Calculated properties

crystal	space group	system	functional	result
LiZrPtIn	F-43m	+1% biaxial strain in the (001) plane	vdW-DF3-opt2	strain-induced change in total energy 1.642 meV/atom; average in-plane stress (tensile positive) 1.587 GPa
Cs2 F6 Rb1 Sc1	No. 225	-	SCAN	calculated direct band gap 7.519 eV